PBE+U gives monoclinic Tl₂Mn₄O₉ (#12) a formation energy per atom of -1.59 eV atom⁻¹. DFT-PBE predicts that hexagonal WMo₂N₃ (#194) (remark: doubtful: it includes the strain energy of another functional's geometry) has a formation energy per atom of -0.33 eV atom⁻¹.